one-shot HSE06 on r2SCAN+rVV10 orbitals and geometries gives a slab model of the orthorhombic Pca21 ZrO$_2$ (001) surface (free-standing, 3 cation layers) (polar axis c, 1×2 cell, with 1 × (O²⁻ added on the positive face and O²⁻ taken off on the negative face) per 53 Å² cell) (remark: not checked against measurements; it may have no barrier to the lower form; only metastable; the k-mesh can miss a band edge) a depth of the bulk conduction band minimum below the vacuum level of the positive polar face of 3.46 eV and a depth of the bulk conduction band minimum below the vacuum level of the negative polar face of 2.77 eV.

one-shot HSE06 on r2SCAN+rVV10 orbitals and geometries predicts that a slab model of the orthorhombic Pca21 Hf$_{0.5}$Zr$_{0.5}$O$_2$ (111) surface (free-standing, 8 cation layers) (polar axis c, Hf and Zr in alternate planes, with 4 H2O taken up on each face and 1 × (H⁺ taken off on the positive face and H⁺ added on the negative face) per 45 Å² cell) (remark: not checked against measurements; some molecules are loosely bound and turn easily; sensitive to the arrangement of H; the k-mesh can miss a band edge) has a depth of the bulk conduction band minimum below the vacuum level of the positive polar face of 1.34 eV and a depth of the bulk conduction band minimum below the vacuum level of the negative polar face of 0.08 eV.